1. CCoNb3 in Cmcm, orthorhombic: DFT-r2SCAN ΔHf -0.4 eV atom⁻¹
2. Fe3Nb in Fm-3m, cubic: DFT-r2SCAN ΔHf 0.0 eV atom⁻¹
3. Sc5In in Cmmm: DFT-r2SCAN ΔHf -0.2 eV atom⁻¹
4. S6TbY3 in P21/m, monoclinic: DFT-r2SCAN ΔHf -2.4 eV atom⁻¹
5. LaAu8Ga4 in I4/mmm: DFT-r2SCAN ΔHf -0.3 eV atom⁻¹
6. Dy3Ga2Mn3Si in P-62m, hexagonal: DFT-r2SCAN ΔHf -0.5 eV atom⁻¹
7. Ca7Mg6Si14 in P6/mmm: DFT-r2SCAN ΔHf -0.3 eV atom⁻¹
8. KRbSe5 in Cm, monoclinic: r²SCAN+rVV10 ΔHf -0.7 eV atom⁻¹
9. C6H6NO5P in Fdd2, orthorhombic: r²SCAN+rVV10 ΔHf -0.7 eV atom⁻¹
10. C4H6MnO5 in Pna21, orthorhombic: r²SCAN+U+rVV10 ΔHf -0.9 eV atom⁻¹
11. Ag3RuI2F6 in C2/m: DFT-r2SCAN ΔHf -1.3 eV atom⁻¹
12. Sc2MnSi2 in C2/m: DFT-r2SCAN ΔHf -0.8 eV atom⁻¹
13. Ag5Au5Mg in P-1, triclinic: DFT-r2SCAN ΔHf -0.1 eV atom⁻¹
14. FePt2Zn in P4/mmm, tetragonal: DFT-r2SCAN ΔHf -0.5 eV atom⁻¹
15. HfNi2O6Sn in R3, rhombohedral: r²SCAN+U ΔHf -2.2 eV atom⁻¹
16. AgHfNb in P4/nmm, tetragonal: DFT-r2SCAN ΔHf -0.1 eV atom⁻¹